Simulation summary

Ni(CH2CHCH2) adsorbed on the Al/Ni-terminated NiAl(110) surface was studied in optB88-vdW//rev-vdW-DF2 (remark: the same calculation in rev-vdW-DF2 missed its lab check), where its formation energy referenced to solid Ni and gas-phase CH4 and H2 equals 2.93 eV.
A neutral Si vacancy in CoSi2 (cobalt disilicide) (Fm-3m) (rich limits from the elemental reference phases or the onset of spontaneous vacancy formation, neglecting secondary compound phases) was studied in PBEsol on r2SCAN geometries (remark: not checked against measurements), where its formation energy in the Co-rich limit equals 1.71 eV and its formation energy in the Si-rich limit equals 2.58 eV.
O interstitial in amorphous Ga-Zn-O (Ga:Zn = 1:5) (at a site where it rests at charge 0 as a peroxide ion, with O bonded to Zn at 2.03 Å, Zn at 2.04 Å, Zn at 2.06 Å, and O bonded to Zn at 1.93 Å, Zn at 2.10 Å, Fermi level at the conduction band minimum, against ½O2) was studied in DD-PBE0 (remark: a learned potential made the glass; not checked against measurements, and a related check on crystals missed; one site in one model), where its E_form, charge state 0 equals 0.61 eV and its E_form, charge state -2 equals -2.15 eV.
Within RPBE//rev-vdW-DF2, incoming C atom adsorbed on Ru(10-15) with 8.9 CO per nm² already on the surface (slab area 1.35 × 10⁻¹⁴ cm² per cell) (remark: the same calculation in rev-vdW-DF2 missed its lab check on clean surfaces; the search may have missed a lower arrangement of the layer) is found to have a ΔE_form (ref. CH4(g) and H2(g)) of 1.52 eV and a change in adsorption energy relative to the clean surface (positive = weaker binding) of 0.11 eV.